formula, symmetry, case, functional, remark, result, lab value
TiVInC, "P63mc, hexagonal", -, r²SCAN+D3(BJ)-ATM, "doubtful: a missing or small moment may come from starting with too little spin, or none", electronic DOS in a window of about ±0.4 eV centered on the Fermi energy 0.554 states/eV per atom, -
MgSnCoF6(11-20) slab, "P312, trigonal", 5.3 Å film, PBEsol+DMFT, -, largest long-lived d-shell local moment in the paramagnetic state 2.937 μB; maximum equal-time d-shell moment 2.948 μB, -
U2Ni2In, "P4/mbm, tetragonal", -, BEEF-vdW, -, electronic DOS in a window of about ±0.4 eV centered on the Fermi energy 2.212 states/eV per atom; largest on-site spin moment 1.696 μB, -
CsCl-type nickel monoaluminide, -, "Ir(Al), 1 in 16", TASK, -, electronic DOS in a window of about ±0.4 eV centered on the Fermi energy 0.391 states/eV per atom, -
tetragonal CsAgCl2(100) slab, -, 9.9 Å film, DFT-PBEsol, -, calculated energy gap 2.44 eV, "CsAgCl2 (Cmcm): optical gap 4.38 eV (powder, indirect, microcrystals grown with NaCl additive (Na/Ag = 0.5), Tauc plot)"
Ca2Bi3(100) slab, "C2/m, monoclinic", 12.0 Å film, DFT-r2SCAN, -, calculated energy gap 0.00 eV, -
ScGeTaO6, "P42nm, tetragonal", "Ti(Sc), 1 in 4", SCAN+rVV10, -, calculated largest spacing between adjacent energy levels near the Fermi level 1.978 eV; calculated highest occupied to lowest unoccupied eigenvalue gap 0.593 eV, -
Mg3RhAg2(10-10) slab, "P-3m1, trigonal", 7.8 Å film, DFT-PBEsol, doubtful, electronic DOS in a window of about ±0.2 eV centered on the Fermi energy 0.382 states/eV per atom, -